DFT results

1. gallium mononitride (GaN), +0.8% biaxial strain in the (10-10) plane: PET-OMAD-S+D3(BJ) (machine-learned potential) ΔE vs. the undeformed cell 1.680 meV/atom, average in-plane normal stress (+ tensile, − compressive) 2.962 GPa
2. monoclinic ordered Ge0.75Si0.25O2 (C2), -1% biaxial strain in the (001) plane: PET-MAD-S 1.6 (machine-learned potential) ΔE vs. the undeformed cell 0.481 meV/atom, average in-plane normal stress (+ tensile, − compressive) -0.524 GPa
3. monoclinic BiHf2KO6 (C2/m): PBEsol+U CBM effective mass 1.26 m_0
4. TiSnS4 (I-4m2), at 3 GPa: DFT (PBE) volume 23.3 Å³/atom
5. KScZr2O6 (I-42m): DFT (PBEsol) formation enthalpy -3.13 eV per atom
6. rhombohedral HfO4Sn (R-3m): DFT (PBE) formation enthalpy -2.52 eV per atom
7. VTe2, sheet: DFT (PBEsol) (remark: doubtful) N(E) within ~0.2 eV of EF 0.715 states/eV per atom, maximum local spin moment 0.524 μB
8. orthorhombic Au4CdK2S4 (Ibam), +1% biaxial strain in the (010) plane: DFT (PBE) longest S bond length in the first coordination shell 2.329 Å
9. W2ReO9 (Cmmm): MS2 (remark: doubtful: it includes the strain energy of another functional's geometry) formation enthalpy -1.94 eV per atom
10. tetragonal BaBiNaO6Zr (P42/mmc): DFT (PBE) formation enthalpy -2.19 eV per atom
11. orthorhombic titanium monosilicide (TiSi) (Cmmm), +4.5% biaxial strain in the (001) plane, other dimensions held: DFT (r2SCAN) N(E) within ~0.2 eV of EF 0.583 states/eV per atom, ΔE vs. the undeformed cell 47.20 meV/atom, average in-plane normal stress (+ tensile, − compressive) 10.72 GPa
12. orthorhombic ordered CrSe0.5Te0.5 (Pmn21): MACE-MPA-0 (machine-learned potential) (remark: without LO-TO splitting) ω_max(Γ) 201 1/cm